Within r²SCAN, harmonic, Ba2LaAuO4(O2) (Pc) is found to have a root-mean-square displacement of Au along one axis at 298 K by r2SCAN of 0.084 Å.